DFT results

HSE06 gives gadolinium on the indium site (4-fold site) in tetragonal indium(II) telluride (InTe) (space group I4/mcm) (substituted fraction x = 1/16) a calculated HOMO-LUMO gap of 0.000 eV.
BEEF-vdW predicts that trigonal Ga4In2AsSb5 (space group P3m1) has a calculated HOMO-LUMO gap of 0.000 eV.
r2SCAN gives neutral antisite aluminum on the arsenic sublattice in tetragonal AlInPAs (space group P-4m2) (32 atoms per supercell) a calculated HOMO-LUMO gap of 0.000 eV.
r2SCAN+rVV10 gives 1T-titanium disulphide a calculated HOMO-LUMO gap of 0.131 eV.
PBEsol predicts that indium on the tin site in monoclinic SnAgAsTe3 (space group P2_1/m) (substituted fraction x = 1/4) has a calculated HOMO-LUMO gap of 0.000 eV.
HSE06 gives tantalum on the scandium site (8-fold site) in tetragonal Ir5Sc4Y (space group P4/mmm) (substituted fraction x = 1/16) a calculated HOMO-LUMO gap of 0.000 eV.
HSE06 predicts that a neutral antimony vacancy defect (site 7 of 7) in rhombohedral Al5Ga2Sb7 (space group R3m) (42 atoms per supercell) has a calculated HOMO-LUMO gap of 0.000 eV.
HSE06 predicts that a neutral gallium vacancy defect (3-fold site) in monoclinic Al4Ga2N3P3 (space group Cm) (24 atoms per supercell) has a calculated HOMO-LUMO gap of 0.000 eV and a maximum spin magnetic moment on a single atom of 0.342 Bohr magnetons.